Computed values

Task: estimate the DFT-PBEsol result for Lu2AsTe in P63/mmc.
Answer: electronic DOS in a window of about ±0.2 eV centered on the Fermi energy 0.413 states/eV per atom, modulus of rigidity (Hill average) 51.26 GPa, Hill-averaged Young's modulus 126.8 GPa, single-crystal elastic constant C11 131.4 GPa, single-crystal elastic constant C12 47.12 GPa and single-crystal elastic constant C13 57.99 GPa

Q: What does hybrid DFT (HSE06) give for rhombohedral Na₃Ag₃As₂ in No. 166 (uniaxially strained by +2.4% along [11̄00])?
A: The calculated Eg is 0.86 eV.

Measurements on CdAs2 (I4122) find an electron mass of 0.2 m_e.
Q: What does DFT-PBEsol give for orthorhombic CdAs₂ (cadmium diarsenide) in No. 33?
A: The electron effective mass m* is 0.16 m0.

Task: estimate the r2SCAN+D3(BJ) result for monoclinic C₁₀Br₈N₂ in No. 14 (at a pressure of 2 GPa).
Answer: cell parameter a 5.806 angstrom, b 10.31 angstrom, c 12.22 angstrom, ρ_calc 3.576 g/cm³, mean NN distance 1.578 angstrom and smallest first-neighbour distance of nitrogen 1.174 angstrom